Task: estimate the PBE0-D4//rev-vdW-DF2 result for solid Hf(C13H21)(Me)3 (C13H21 has SMILES CC(C)(C)c1cc[c-](C(C)(C)C)c1) (molecular crystal, space group P21/c, Z = 4 in the primitive cell) (remark: the same calculation in rev-vdW-DF2 missed its lab check on differences between like compounds).
Answer: static sublimation energy without vibrational contributions 80.7 kJ/mol, sublimation enthalpy at 298 K, estimated as the static lattice energy magnitude minus 2RT 75.7 kJ/mol and D4 vdW part of the vibrationless sublimation energy 96.5 kJ/mol

Q: What does r2SCAN-D4//rev-vdW-DF2 give for solid C6H18SSi2 (SMILES C[Si](C)(C)S[Si](C)(C)C) (molecular crystal, space group C2/c, Z = 2 in the primitive cell) (remark: the same calculation in rev-vdW-DF2 missed its lab check on differences between like compounds)?
A: The static sublimation energy without vibrational contributions is 68.2 kJ/mol, the sublimation enthalpy ΔH_sub at 298 K is 63.6 kJ/mol and the D4 vdW part of the vibrationless sublimation energy is 47.7 kJ/mol.

Task: estimate the r2SCAN+rVV10//rev-vdW-DF2 result for the sublimation of ZrF₄ (framework structure, space group P42/m, 8 formula units per primitive cell) (remark: the same calculation in rev-vdW-DF2 missed its lab check on differences between like compounds).
Answer: static sublimation energy without vibrational contributions 261.7 kJ/mol and sublimation enthalpy ΔH_sub at 298 K 257.3 kJ/mol

Q: What does r2SCAN-D4//rev-vdW-DF2 give for solid W(C5Me5)(CH2SiMe3)O2 (CH2SiMe3 has SMILES C[Si](C)(C)[CH2-]) (orthorhombic molecular crystal, Pnma (No. 62), Z = 4) (remark: the same calculation in rev-vdW-DF2 missed its lab check on differences between like compounds)?
A: The static sublimation energy without vibrational contributions is 115.6 kJ/mol, the sublimation enthalpy at 298 K, estimated as the static lattice energy magnitude minus 2RT is 110.7 kJ/mol and the D4 vdW part of the vibrationless sublimation energy is 71.3 kJ/mol.

Task: estimate the r2SCAN+rVV10//rev-vdW-DF2 result for solid Cu4(hmds)2(C7H16N3)2 (C7H16N3 has SMILES CCN(CC)C(=[N-])N(C)C) (molecular crystal, space group Pc, 2 formula units per primitive cell) (remark: the same calculation in rev-vdW-DF2 missed its lab check on differences between like compounds).
Answer: static sublimation energy without vibrational contributions 198.1 kJ/mol and sublimation enthalpy at 298 K, estimated as the static lattice energy magnitude minus 2RT 193.2 kJ/mol

Q: What does r2SCAN-D4//rev-vdW-DF2 give for the sublimation of SnCl₂ (chain structure, space group Pnma, 4 formula units per primitive cell) (remark: the same calculation in rev-vdW-DF2 missed its lab check on differences between like compounds)?
A: The static sublimation energy without vibrational contributions is 126.1 kJ/mol, the sublimation enthalpy ΔH_sub at 298 K is 121.5 kJ/mol and the D4 vdW part of the vibrationless sublimation energy is 27.6 kJ/mol.

Q: What does r2SCAN-D4//rev-vdW-DF2 give for solid Ru(C6H8)(C6H6) (C6H8 has SMILES C1=CCCC=C1) (molecular crystal, space group P212121, 4 formula units per primitive cell) (remark: the same calculation in rev-vdW-DF2 missed its lab check on differences between like compounds)?
A: The static sublimation energy without vibrational contributions is 92.0 kJ/mol, the sublimation enthalpy ΔH_sub at 298 K is 86.0 kJ/mol and the D4 vdW part of the vibrationless sublimation energy is 58.3 kJ/mol.

Q: What does PBE0-D4//rev-vdW-DF2 give for the sublimation 1/2 Al2(C9H10NO)2(Me)4(s) → AlC11H16NO(g) (C9H10NO has SMILES [O-]C1CCCc2cccnc21) (molecular crystal, space group C2, 1 formula unit per primitive cell, an ordered model of a disordered crystal) (remark: the same calculation in rev-vdW-DF2 missed its lab check on differences between like compounds)?
A: The static sublimation energy without vibrational contributions is 151.6 kJ/mol and the sublimation enthalpy at 298 K, estimated as the static lattice energy magnitude minus 2RT is 146.7 kJ/mol.

Q: What does r2SCAN+rVV10//rev-vdW-DF2 give for solid Ru(C11H16)(acac)2 (C11H16 has SMILES CC1=CCC2CC1CC=C2C) (molecular crystal, space group C2/c, Z = 4 in the primitive cell) (remark: the same calculation in rev-vdW-DF2 missed its lab check on differences between like compounds)?
A: The static sublimation energy without vibrational contributions is 135.2 kJ/mol and the sublimation enthalpy at 298 K, estimated as the static lattice energy magnitude minus 2RT is 130.2 kJ/mol.

Q: What does rev-vdW-DF2 give for crystalline Ti(C₅H₅)₂Cl₂ (molecular crystal, space group P1̄, Z = 4 in the primitive cell, hypothetical structure based on the Zr analogue) (remark: this method missed its lab check on differences between like compounds; this functional's sublimation energies depend on the pseudopotentials)?
A: The static sublimation energy without vibrational contributions is 118.3 kJ/mol, the sublimation enthalpy ΔH_sub at 298 K is 113.2 kJ/mol, the crystal dissociation energy into unrelaxed monomers is 121.9 kJ/mol and the ΔE_relax (isolated molecule, crystal geometry → optimized geometry) is -3.6 kJ/mol.

Q: What does r2SCAN+rVV10//rev-vdW-DF2 give for the sublimation 1/2 Ir2(cod)2(OEt)2(s) → IrC10H17O(g) (molecular crystal, space group P2/c, Z = 2 in the primitive cell) (remark: the same calculation in rev-vdW-DF2 missed its lab check on differences between like compounds)?
A: The static sublimation energy without vibrational contributions is 225.8 kJ/mol and the sublimation enthalpy at 298 K, estimated as the static lattice energy magnitude minus 2RT is 220.8 kJ/mol.

Task: estimate the r2SCAN-D4//rev-vdW-DF2 result for the sublimation Sn2(OiPr)2Cl2(s) → Sn2(OiPr)2Cl2(g) (molecular crystal, space group P21/c, 2 formula units per primitive cell) (remark: the same calculation in rev-vdW-DF2 missed its lab check on differences between like compounds; the molecule's bonding changes as it leaves the crystal).
Answer: static sublimation energy without vibrational contributions 125.5 kJ/mol, sublimation enthalpy ΔH_sub at 298 K 120.9 kJ/mol and D4 vdW part of the vibrationless sublimation energy 62.0 kJ/mol

Q: What does PBE0-D4//rev-vdW-DF2 give for the sublimation 1/2 Al2(C2H6NO)2(Et)4(s) → AlC6H16NO(g) (C2H6NO has SMILES NCC[O-]) (molecular crystal, space group P21/c, Z = 2 in the primitive cell) (remark: the same calculation in rev-vdW-DF2 missed its lab check on differences between like compounds)?
A: The static sublimation energy without vibrational contributions is 146.4 kJ/mol and the sublimation enthalpy ΔH_sub at 298 K is 141.1 kJ/mol.

Q: What does rev-vdW-DF2 give for the sublimation 1/2 Al2(C7H16NO2)2(Me)4(s) → AlC9H22NO2(g) (C7H16NO2 has SMILES COCCNCC(C)(C)[O-]) (molecular crystal, space group P1̄, Z = 2 in the primitive cell) (remark: this method missed its lab check on differences between like compounds; this functional's sublimation energies depend on the pseudopotentials)?
A: The static sublimation energy without vibrational contributions is 137.8 kJ/mol and the sublimation enthalpy at 298 K, estimated as the static lattice energy magnitude minus 2RT is 132.8 kJ/mol.

Q: What does PBE0-D4//rev-vdW-DF2 give for the sublimation reaction 1/2 Nb₂Cl₁₀(s) = NbCl₅(g) (molecular crystal, space group C2/m, Z = 3 in the primitive cell) (remark: the same calculation in rev-vdW-DF2 missed its lab check on differences between like compounds)?
A: The static sublimation energy without vibrational contributions is 75.4 kJ/mol and the sublimation enthalpy ΔH_sub at 298 K is 70.6 kJ/mol.

Task: estimate the r2SCAN-D4//rev-vdW-DF2 result for solid Zn(C8H11N2)(Et) (C8H11N2 has SMILES CC(C)N=Cc1ccc[n-]1) (molecular crystal, space group P21/c, 4 formula units per primitive cell) (remark: the same calculation in rev-vdW-DF2 missed its lab check on differences between like compounds).
Answer: static sublimation energy without vibrational contributions 105.5 kJ/mol, sublimation enthalpy at 298 K, estimated as the static lattice energy magnitude minus 2RT 100.5 kJ/mol and D4 vdW part of the vibrationless sublimation energy 57.9 kJ/mol

Task: estimate the PBE0-D4//rev-vdW-DF2 result for solid Zn(hfac)2 (molecular crystal, space group C2/c, 4 formula units per primitive cell, an ordered model of a disordered crystal) (remark: the same calculation in rev-vdW-DF2 missed its lab check on differences between like compounds).
Answer: static sublimation energy without vibrational contributions 98.1 kJ/mol, sublimation enthalpy ΔH_sub at 298 K 92.4 kJ/mol and D4 vdW part of the vibrationless sublimation energy 110.4 kJ/mol

Q: What does rev-vdW-DF2 give for the sublimation reaction 1/2 W₂(O₂CCF₃)₄(s) = WC₄F₆O₄(g) (molecules joined by long bonds, space group P-1, 1 formula unit per primitive cell, hypothetical packing copied from the Mo analogue) (remark: this method missed its lab check on differences between like compounds; this functional's sublimation energies depend on the pseudopotentials)?
A: The static sublimation energy without vibrational contributions is 470.0 kJ/mol and the sublimation enthalpy ΔH_sub at 298 K is 462.4 kJ/mol.

Task: estimate the r2SCAN+rVV10//rev-vdW-DF2 result for solid In(C5H10NOS)(Et)2 (C5H10NOS has SMILES CCN(CC)C(=O)[S-]) (molecules joined by long bonds, space group P21/c, 4 formula units per primitive cell) (remark: the same calculation in rev-vdW-DF2 missed its lab check on differences between like compounds).
Answer: static sublimation energy without vibrational contributions 139.0 kJ/mol and sublimation enthalpy ΔH_sub at 298 K 134.6 kJ/mol

Q: What does r2SCAN+rVV10//rev-vdW-DF2 give for solid La(C11H17)3 (C11H17 has SMILES CCc1c(C)c(C)[c-](C)c1C) (molecular crystal, space group P1̄, Z = 2 in the primitive cell) (remark: the same calculation in rev-vdW-DF2 missed its lab check on differences between like compounds)?
A: The static sublimation energy without vibrational contributions is 182.6 kJ/mol and the sublimation enthalpy at 298 K, estimated as the static lattice energy magnitude minus 2RT is 177.7 kJ/mol.

Task: estimate the PBE0-D4//rev-vdW-DF2 result for solid Ir(C5Me5)(cod) (molecular crystal, space group P21/c, 4 formula units per primitive cell, hypothetical packing copied from the Co analogue) (remark: the same calculation in rev-vdW-DF2 missed its lab check on differences between like compounds).
Answer: static sublimation energy without vibrational contributions 98.2 kJ/mol, sublimation enthalpy at 298 K, estimated as the static lattice energy magnitude minus 2RT 93.3 kJ/mol and D4 vdW part of the vibrationless sublimation energy 112.4 kJ/mol

Task: estimate the rev-vdW-DF2 result for solid Ti(C14H18)(Me)2 (C14H18 has SMILES CC1=C(C)C2=C(C)C(C)=C(C)C2=C1C) (molecular crystal, space group P21/c, Z = 4 in the primitive cell) (remark: this method missed its lab check on differences between like compounds; this functional's sublimation energies depend on the pseudopotentials).
Answer: static sublimation energy without vibrational contributions 106.7 kJ/mol, sublimation enthalpy at 298 K, estimated as the static lattice energy magnitude minus 2RT 101.8 kJ/mol, crystal dissociation energy into unrelaxed monomers 109.6 kJ/mol and ΔE_relax (isolated molecule, crystal geometry → optimized geometry) -2.9 kJ/mol

Q: What does r2SCAN+rVV10//rev-vdW-DF2 give for the sublimation Al2(C4H7O2)2(Et)4(s) → Al2(C4H7O2)2(Et)4(g) (C4H7O2 has SMILES CC(=O)C(C)[O-]) (molecular crystal, P1̄, Z = 2 (primitive cell), ordered model of the disordered structure) (remark: the same calculation in rev-vdW-DF2 missed its lab check on differences between like compounds)?
A: The static sublimation energy without vibrational contributions is 157.0 kJ/mol and the sublimation enthalpy at 298 K, estimated as the static lattice energy magnitude minus 2RT is 152.1 kJ/mol.

Task: estimate the rev-vdW-DF2 result for solid Ni(C13H15)2 (C13H15 has SMILES CC(C)(C)[c-]1ccc2ccccc21) (molecular crystal, space group P1̄, Z = 2 in the primitive cell) (remark: this method missed its lab check on differences between like compounds; the crystal's structure is less sure, from a coarse mesh; this functional's sublimation energies depend on the pseudopotentials).
Answer: static sublimation energy without vibrational contributions 140.4 kJ/mol, sublimation enthalpy at 298 K, estimated as the static lattice energy magnitude minus 2RT 135.4 kJ/mol, crystal dissociation energy into unrelaxed monomers 144.1 kJ/mol and ΔE_relax (isolated molecule, crystal geometry → optimized geometry) -3.7 kJ/mol

Q: What does rev-vdW-DF2 give for solid Sn(C6H11)3Cl (C6H11 has SMILES [CH-]1CCCCC1) (molecular crystal, space group P21/c, Z = 4 in the primitive cell) (remark: this method missed its lab check on differences between like compounds; the crystal's structure is less sure, from a coarse mesh; this functional's sublimation energies depend on the pseudopotentials)?
A: The static sublimation energy without vibrational contributions is 144.6 kJ/mol, the sublimation enthalpy at 298 K, estimated as the static lattice energy magnitude minus 2RT is 139.6 kJ/mol, the crystal dissociation energy into unrelaxed monomers is 162.5 kJ/mol and the ΔE_relax (isolated molecule, crystal geometry → optimized geometry) is -17.9 kJ/mol.

Task: estimate the rev-vdW-DF2 result for solid Ga(C5H6ClO2)3 (C5H6ClO2 has SMILES CC(=O)C(Cl)=C(C)[O-]) (molecular crystal, space group C2/c, Z = 2 in the primitive cell, hypothetical structure based on the Al analogue) (remark: this method missed its lab check on differences between like compounds; this functional's sublimation energies depend on the pseudopotentials).
Answer: static sublimation energy without vibrational contributions 151.3 kJ/mol, sublimation enthalpy at 298 K, estimated as the static lattice energy magnitude minus 2RT 146.4 kJ/mol, crystal dissociation energy into unrelaxed monomers 156.3 kJ/mol and ΔE_relax (isolated molecule, crystal geometry → optimized geometry) -4.9 kJ/mol

Task: estimate the r2SCAN+rVV10//rev-vdW-DF2 result for solid Ni(C5H5)2 (molecular crystal, space group P21/c, 2 formula units per primitive cell, an ordered model of a disordered crystal) (remark: the same calculation in rev-vdW-DF2 missed its lab check on differences between like compounds).
Answer: static sublimation energy without vibrational contributions 87.4 kJ/mol and sublimation enthalpy ΔH_sub at 298 K 81.3 kJ/mol

Q: What does PBE0-D4//rev-vdW-DF2 give for solid Hf(C5H4tBu)2Cl2 (molecular crystal, space group P21, 2 formula units per primitive cell, hypothetical packing copied from the Ti analogue) (remark: the same calculation in rev-vdW-DF2 missed its lab check on differences between like compounds)?
A: The static sublimation energy without vibrational contributions is 119.4 kJ/mol, the sublimation enthalpy at 298 K, estimated as the static lattice energy magnitude minus 2RT is 114.4 kJ/mol and the D4 vdW part of the vibrationless sublimation energy is 117.9 kJ/mol.

Q: What does rev-vdW-DF2 give for solid Ta(NEt2)5 (molecular crystal, space group P1, 3 formula units per primitive cell, hypothetical packing copied from the Nb analogue) (remark: this method missed its lab check on differences between like compounds; this functional's sublimation energies depend on the pseudopotentials)?
A: The static sublimation energy without vibrational contributions is 139.9 kJ/mol, the sublimation enthalpy at 298 K, estimated as the static lattice energy magnitude minus 2RT is 134.9 kJ/mol, the crystal dissociation energy into unrelaxed monomers is 145.3 kJ/mol and the ΔE_relax (isolated molecule, crystal geometry → optimized geometry) is -5.4 kJ/mol.

Task: estimate the rev-vdW-DF2 result for bulk crystalline copper acetylacetonate [Cu(acac)2] (molecular crystal, space group P21/c, Z = 2 in the primitive cell) (remark: this method missed its lab check on differences between like compounds; this functional's sublimation energies depend on the pseudopotentials).
Answer: static sublimation energy without vibrational contributions 129.0 kJ/mol, sublimation enthalpy ΔH_sub at 298 K 124.7 kJ/mol, crystal dissociation energy into unrelaxed monomers 136.7 kJ/mol and ΔE_relax (isolated molecule, crystal geometry → optimized geometry) -7.6 kJ/mol

Q: What does r2SCAN-D4//rev-vdW-DF2 give for solid Ni(C12H28NP2Se2)2 (C12H28NP2Se2 has SMILES CC(C)P(=[Se])(N=P([Se-])(C(C)C)C(C)C)C(C)C) (molecular crystal, space group P-1, 2 formula units per primitive cell) (remark: the same calculation in rev-vdW-DF2 missed its lab check on differences between like compounds)?
A: The static sublimation energy without vibrational contributions is 193.6 kJ/mol, the sublimation enthalpy at 298 K, estimated as the static lattice energy magnitude minus 2RT is 188.7 kJ/mol and the D4 vdW part of the vibrationless sublimation energy is 132.1 kJ/mol.

Task: estimate the PBE0-D4//rev-vdW-DF2 result for the sublimation In2(OtBu)6(s) → In2(OtBu)6(g) (molecular crystal, space group P-1, 1 formula unit per primitive cell, an ordered model of a disordered crystal) (remark: the same calculation in rev-vdW-DF2 missed its lab check on differences between like compounds).
Answer: static sublimation energy without vibrational contributions 122.2 kJ/mol, sublimation enthalpy ΔH_sub at 298 K 118.7 kJ/mol and D4 vdW part of the vibrationless sublimation energy 150.1 kJ/mol